DFT results

Q: What does DFT-r2SCAN give for WBe2C2 in No. 194?
A: The G-modulus is 264 GPa and the modulus of elasticity in tension is 609 GPa.

Q: What does r2SCAN+rVV10 give for Sr2HgTl in No. 225?
A: The formation energy is -0.56 eV/atom.

Task: estimate the r2SCAN+rVV10 result for the (100) surface plane of Cs2MgTe2 in No. 132.
Answer: γ_surf 0.13 J/m^2

Task: estimate the r2SCAN+rVV10 result for MgSb4Te4 in No. 166.
Answer: density 5.91 g/cm3, energy relative to competing phases 31 meV atom⁻¹, cohesive energy per atom 2.83 eV/atom and electronic DOS g(E_F) 0.02 per eV per atom